crystal, symmetry, method, result
triclinic CoNiLi₂O₄, "P-1, triclinic", r2SCAN meta-GGA, largest atomic moment 1.58 μB; magnetisation 0.36 T; size of the spin polarisation at Fermi level 61 %; lead of parallel spins over the best other order 21 meV per magnetic atom
orthorhombic PdRb₄O₃, "Imma, orthorhombic", r2SCAN meta-GGA, energy of formation -0.9 eV/atom